First-principles data

At the DFT-r2SCAN level, the Si-vacancy pair (Si_Ga–V_Ga) in InGaZnO₄ in P2/m (ordered cation arrangement, net magnetization 1 μB (q = -1), 0 μB (q = -2), local-minimum rather than ground-state structure for q = -1) (remark: one charge is never the lowest (negative U); this method missed its lab check) shows an ε(-/2-) − Ev of 0.75 eV and an Ec − ε(-/2-) of 1.04 eV.
At the DD-RSH-CAM level, substitutional Cd on the Mo site (Cd_Mo) in 2H-MoSe₂ (remark: a charge may not be stable) shows an ε(+/0) − Ev of 0.03 eV, an Ec − ε(+/0) of 1.36 eV, an ε(0/-) − Ev of 0.20 eV, an Ec − ε(0/-) of 1.18 eV, an ε(-/2-) − Ev of 1.10 eV and an Ec − ε(-/2-) of 0.29 eV.
At the DD-RSH-CAM level, the Cr interstitial (Crᵢ) in antimonselite (Sb₂Se₃) (remark: a lower state may be missing; less sure for a partly filled d or f shell; this method missed its lab check) shows an ε(3+/2+) − Ev of 0.31 eV and an Ec − ε(3+/2+) of 1.06 eV.
At the r2SCAN+rVV10 with HSE06 band edges + a hydrogenic model with r2SCAN's band mass level, the Na interstitial (Naᵢ) in B1 PbS (remark: a lower state may be missing; spin-orbit coupling matters here, and is left out; this method missed its lab check) shows an ε(+/0) − Ev of 0.80 eV and an Ec − ε(+/0) of 0.00 eV.
At the G₀W₀@r2SCAN + r2SCAN relaxation energies level, interstitial Si in InAl3P4 in P-43m (an ordered alloy) (remark: a lower state may be missing; the guest may have taken a host atom's site; a charge may not be stable; the host's gap may be too narrow; not converged with the cell's size; not checked against measurements) shows an ε(0/-) − Ev of 2.56 eV.
At the DD-RSH-CAM level, substitutional W on the Zr site (W_Zr) in baddeleyite (ZrO₂) (remark: spin-orbit coupling matters here, and is left out; less sure for a partly filled d or f shell) shows an ε(3-/4-) − Ev of 5.93 eV and an Ec − ε(3-/4-) of 0.40 eV.
At the DFT-r2SCAN level, the H-O pair (Hᵢ–Oᵢ) in monoclinic Ga₂O₃ (spin magnetic moments of 0 and 1 μB in charge states +1 and 0, respectively) (remark: one charge is never the lowest (negative U); this method missed its lab check) shows an ε(+/0) − Ev of 2.00 eV and an Ec − ε(+/0) of 1.02 eV.
At the DFT-r2SCAN level, the O-Si pair (O_C–Si_C) in 4H-SiC (most stable configuration of each charge state) (remark: its two charges lie on unlike sites or axes; not checked against measurements) shows an ε(2+/0) − Ev of 1.18 eV, a ∂(ε(+2/0) − E_VBM)/∂P of 6 meV/GPa and a pressure coefficient of EC − ε(+2/0) of -4 meV/GPa.
At the DD-r2SCAN level, substitutional Ta on the Ga site (Ta_Ga) in GaP (most stable configuration of each charge state) (remark: the spin is unsure; not checked against measurements) shows an ε(0/-) − Ev of 2.21 eV, a ∂(ε(0/-1) − E_VBM)/∂P of -8 meV/GPa and a pressure coefficient of EC − ε(0/-1) of -10 meV/GPa.
According to DFT-HSE06, the W interstitial (Wᵢ) in monoclinic HfO₂ (spin magnetic moments of 0 and 1 μB in charge states +4 and +3, respectively) (remark: the spin is unsure; an unsure charge correction) has an ε(4+/3+) − Ev of 2.37 eV and an Ec − ε(4+/3+) of 3.35 eV.
At the r2SCAN+rVV10 with HSE06 band edges + a hydrogenic model with r2SCAN's band mass level, substitutional Pb on the In site (Pb_In) in ordered In₀.₇₅Al₀.₂₅As in P-43m (ordered alloy) (remark: spin-orbit coupling matters here, and is left out; this method missed its lab check) shows an ε(+/0) − Ev of 1.03 eV and an Ec − ε(+/0) of 0.00 eV.
According to r2SCAN with HSE06 band edges, substitutional Bi on the C site (Bi_C) in B₄C in Cm (lattice site of multiplicity 2 and Wyckoff letter a, bonded to 6 B, bond lengths averaging 1.74 Å) (remark: spin-orbit coupling matters here, and is left out; the host's gap may be too narrow; this method missed its lab check) has an ε(+/-) − Ev of 2.89 eV and an Ec − ε(+/-) of 0.91 eV.
According to DD-RSH-CAM, Se on F's site in rutile MgF2 in P42/mnm (remark: an unsure finite-size correction; a charge may not be stable; the carriers may be the host's own; the host's gap may be too wide; this method missed its lab check) has an ε(5+/4+) − Ev of 3.95 eV and an Ec − ε(5+/4+) of 10.27 eV.
At the G₀W₀@r2SCAN + r2SCAN relaxation energies level, the Ta interstitial (Taᵢ) in C-type La₂O₃ (remark: a lower state may be missing; spin-orbit coupling matters here, and is left out; less sure for a partly filled d or f shell; r2SCAN misplaces the host's 4f levels; an unsure finite-size correction; a charge may not be stable; the host's gap may be too narrow; not converged with the cell's size; not checked against measurements) shows an ε(5+/4+) − Ev of 3.41 eV.
According to r2SCAN with HSE06 band edges, the Pt interstitial (Ptᵢ) in ordered Ga₀.₇₅Al₀.₂₅P in P-43m (ordered alloy) (remark: a lower state may be missing; spin-orbit coupling matters here, and is left out; less sure for a partly filled d or f shell) has an ε(+/0) − Ev of 0.54 eV and an Ec − ε(+/0) of 1.74 eV.
At the r2SCAN+rVV10 with HSE06 band edges level, the F interstitial (Fᵢ) in Bi₃SbTe₆ in R-3m (ordered alloy) (remark: a lower state may be missing; spin-orbit coupling matters here, and is left out; a charge may not be stable; this method missed its lab check) shows an ε(+/-) − Ev of 0.05 eV and an Ec − ε(+/-) of 0.65 eV.